Compound	Space group	Case	Method	Remark	Result
Rb3NiO2	-	(100) film, about 9 Å thick, with Cs for the outermost Rb	HISS	-	maximum site-projected spin moment 0.939 Bohr magnetons
GeSiC	I41md	(110) surface, 5.9 Å film	HSE06 hybrid DFT	-	calculated band-gap energy 0.00 eV
UGeO4	I41/a	(001) surface, 11.0 Å film	MS-B86bl	-	magnetic moment 0.33 μB per atom
Mn3Co2	-	(001) film, about 9 Å thick ({11-21} on the underlying hexagonal axes)	DFT (PBEsol)	doubtful	magnetic moment 0.81 μB per atom
MnIr4	I4/m	-	r2SCAN meta-GGA	not the ground state	lattice parameter a 6.046 angstrom; c-axis length 3.845 angstrom; volumetric mass density 19.47 g/cm^3; nearest-neighbor distance averaged over all atoms 2.680 angstrom; shortest interatomic distance 2.679 angstrom
Pt4PdZn5(110) surface	P4/mmm	film thickness 8.0 Å	HISS	-	WF 4.55 eV
TaNiP	Pnma	(010) surface, 7.1 Å film	TM	-	electronic density of states near the Fermi level (within about 0.2 eV) 0.611 states/eV per atom
Y4Rh3Au	P4/mmm	-	DFT (PBEsol)	-	electronic density of states near the Fermi level (within about 0.4 eV) 0.555 states/eV per atom
RbTlI2(10-10) surface	R-3m	film thickness 5.8 Å	optB88-vdW	doubtful: a label or description may not fit the structure that was computed	EA 2.71 eV
NbVMo2	Fm-3m	-	PET-MAD-S 1.6 (machine-learned potential)	-	speed of sound (longitudinal, polycrystalline) 5.116 km s⁻¹; transverse wave speed c_T in a polycrystalline solid 2.503 km s⁻¹; Debye temperature Θ_D from the average sound velocity 333.7 K
Li8TeSe3O16	P2	-	SCAN	-	ΔH_mix relative to Li2TeO4 (P4122) and Li2SeO4 (P4122) 5.088 meV atom⁻¹
Zr4Ti3Mn5V4	I4mm	-	N12	-	electronic density of states near the Fermi level (within about 0.4 eV) 1.311 states/eV per atom; maximum site-projected spin moment 0.001 Bohr magnetons
Sr6Cu5AgZn6	P-6	-	PET-OMat-S (machine-learned potential)	doubtful: the cell and its end members may not have kept one structure	ΔH_mix relative to SrAgZn (P-62m) and SrCuZn (P-62m) -0.879 meV atom⁻¹
In2Sn2BiSb	P-4m2	-	r2SCAN+D3(BJ)	doubtful: it includes the strain energy of another functional's geometry	ΔH_mix relative to InSnBi (F-43m) and InSnSb (F-43m) -1.695 meV atom⁻¹
TaRh6Pt5	Cmmm	Vac_Rh^{0} (next to 7 Pt, 4 Rh and 1 Ta), 36-site supercell, all Δμ = 0 relative to the elemental phases	r2SCAN+SOC	doubtful: it includes the strain energy of another functional's geometry	energy of formation 1.70 eV
Si4CGe3	Cm	-	DFT (PBEsol)	-	lattice parameter a 12.39 angstrom; b 3.689 angstrom; c-axis length 6.438 angstrom; volumetric mass density 3.925 g/cm^3; nearest-neighbor distance averaged over all atoms 2.172 angstrom; interaxial angle β in the conventional cell 100.1 degrees
Ba3RhC3N3	P63/m	-	HISS	-	calculated min. direct gap 1.609 eV
CdAlAsSe(11-20) surface	R3m	film thickness 6.2 Å	PBEsol+D3(BJ)	-	calculated min. direct gap 1.149 eV
Ti2CoNi2Si4	P3m1	-	DFT-LDA	-	electronic density of states near the Fermi level (within about 0.4 eV) 0.368 states/eV per atom
Nb12PtSn3	Pmmm	Vac_Sn^{0} (site 1 of 2), 32-site supercell, all Δμ = 0 relative to the elemental phases	r2SCAN meta-GGA	-	energy of formation 4.67 eV
NbTeBr3	P2/c	-	r2SCAN+D3(BJ)	-	calculated max. energy gap near E_F 0.872 eV; calculated HOMO-LUMO gap 0.872 eV
CuNi2GeO6	R3	neutral Ni vacancy (site 1 of 2), 40-atom cell	HISS	-	maximum site-projected spin moment 1.695 Bohr magnetons
NbV2Ga2	C2/m	Va_V^{0}, 30-atom host supercell	r2SCAN meta-GGA	-	mean outward displacement of first-shell atoms from the defect site 0.004 angstrom; maximum atomic displacement in the host lattice 0.086 angstrom
Ta5Mo4	I4/mmm	-	DFT-LDA	doubtful: it includes the strain energy of another functional's geometry	enthalpy of formation -0.15 eV atom⁻¹